{"formula": "m-HfO₂", "case": "F_O–Y_Hf, charge +1, spin 1/2, on the O site with 3 Hf at a mean 2.08 Å, about C1 symmetry, nucleus: Y with 6 O at 2.15 to 2.40 Å and 1 F at 2.23 Å, part of the defect, 2.4 Å from the atom with the most spin", "xc": "PBEsol on HSE06 geometries", "remark": "the isotropic part lacks core polarization", "isotropic HFCC of ⁸⁹Y [MHz]": 0.98, "⁸⁹Y dipolar hyperfine coupling constant T (A∥ = A_iso + 2T) [MHz]": -0.51}